DFT results

Formula  Functional  Remark  Result
gallium nitride (11-20) [P63mc]/calcium orthogermanate (010) [Pnma] interface  r²SCAN+rVV10 with HSE06 band edges  -  valence band offset Ev(GaN) − Ev(Ca2GeO4) 1.37 eV; conduction band offset Ec(GaN) − Ec(Ca2GeO4) -0.879 eV
disilicon dinitride oxide (110) [Cmc21]/Zn2PN3(100) [Cmc21] interface  r²SCAN+rVV10 with HSE06 band edges  -  valence band offset Ev(Si2N2O) − Ev(Zn2PN3) -0.829 eV; conduction band offset Ec(Si2N2O) − Ec(Zn2PN3) 1.61 eV
P3221 SiO2(01-11) on R-3c Al2O3(01-12), fit 2  r²SCAN+rVV10 with HSE06 band edges  -  valence band offset Ev(SiO2) − Ev(Al2O3) -0.138 eV; conduction band offset Ec(SiO2) − Ec(Al2O3) -0.470 eV
copper aluminum oxide (01-12) [R-3m]/lead telluride (100) [Fm-3m] interface  r²SCAN+rVV10 with HSE06 band edges  -  valence band offset Ev(CuAlO2) − Ev(PbTe) -1.34 eV; conduction band offset Ec(CuAlO2) − Ec(PbTe) 1.77 eV
ruthenium diantimonide (110) [Pnnm]/gallium phosphide (110) [F-43m] interface  r²SCAN+rVV10 with HSE06 band edges  -  valence band offset Ev(RuSb2) − Ev(GaP) 0.298 eV; conduction band offset Ec(RuSb2) − Ec(GaP) -1.39 eV
RbHoS2(10-14) [R-3m]/IGZO(11-20) [R3m] interface  r²SCAN+rVV10 with HSE06 band edges  4f levels left out  valence band offset Ev(RbHoS2) − Ev(InGaZnO4) 1.08 eV; conduction band offset Ec(RbHoS2) − Ec(InGaZnO4) 1.25 eV
indium monoselenide (0001) [P63/mmc]/tantalum(V) nitride (001) [Cmcm] interface  r²SCAN+rVV10 with HSE06 band edges  -  valence band offset Ev(InSe) − Ev(Ta3N5) -0.674 eV; conduction band offset Ec(InSe) − Ec(Ta3N5) -1.79 eV
potassium zinc fluoride (110) [Pm-3m]/bismuth ferrite (11-20) [R3c] interface  r²SCAN+rVV10 with HSE06 band edges  -  valence band offset Ev(KZnF3) − Ev(BiFeO3) -1.90 eV; conduction band offset Ec(KZnF3) − Ec(BiFeO3) 1.10 eV